First-principles data

freestanding (101)-oriented tetragonal Hf0.5Zr0.5O2 (P42/nmc) thin film with a thickness of 5 cation layers, indexed on a 3.6 × 3.6 × 5.2 Å cell, Hf and Zr in alternate planes, with 1 × (3 O replaced by 2 N) on each face per 45 Å² cell; r2SCAN+rVV10 (remark: not checked against measurements; it may have no barrier to the lower form; only metastable; the k-mesh can miss a band edge); electron affinity from the bulk band edge for the surface with the higher vacuum level: 2.63 eV; depth of the bulk conduction band minimum below vacuum on the lower-vacuum-level side: 2.28 eV